At the PBEsol (partly with r2SCAN force constants) + T-matrix and Boltzmann transport level, Si-site Zn in beta-silicon nitride (neutral charge state, spin moment 2 μ_B, defect density 1×10²⁰ cm⁻³, orientationally averaged) (remark: the same calculation in r2SCAN missed its lab check; leaves out scattering by the defect's spin or reorientation; may not be converged in the phonon mesh; this method makes the pure crystal's conductivity far too high; the force constants are rough; sensitive to a small gap between the defect's levels) shows an additional thermal resistivity at 300 K of 13 m K/kW.